Calculated properties

- Li₄InAsO₆ (C2), N_O, site 4c at 0.22 0.3 0.73: DD-RSH-CAM (+/0) charge transition level above the VBM 2.34 eV, (+/0) charge transition level below the CBM 4.39 eV, (0/−) charge transition level above the VBM 3.72 eV, (0/−) charge transition level below the CBM 3.01 eV